We ran PET-MAD-S 1.6 (machine-learned potential) on the (11$\bar{2}$0) facet of ordered Hg$_{0.5}$Zn$_{0.5}$Se in P3m1 (8.3 Å thin film) and found that its surface energy per unit area is 0.23 J m⁻².
When substitutional F on the O site (site 2 of 3) in Cr1 Li3 O4 in Pmn2$_{1}$ (dopant: F, 6.25%) is calculated with AM05, the max. atomic spin moment m$_{s}$ is 1.656 μ_B.